Calculations on a sheet of MoCl3 (+1.2% biaxial strain in its plane) with PBEsol yield a maximum local spin moment of 0.792 μ_B, a strain energy of 1.783 meV/atom and a mean normal membrane stress (tension positive) of 0.807 N/m.